{"formula": "boron diffusion along the Σ=13 (510)[001] symmetric tilt boundary of body-centred cubic Mo", "xc": "RPBE", "remark": "the same calculation in r2SCAN missed its lab check", "activation enthalpy of diffusion in the [001] direction, including any defect formation enthalpy [eV]": 2.60, "activation enthalpy of diffusion in the [1-50] direction, including any defect formation enthalpy [eV]": 3.50, "minimum activation energy over directions, referenced to bulk diffusion [eV]": 1.40, "minimum Qgb plus segregation energy, relative to lattice diffusion [eV]": -2.23}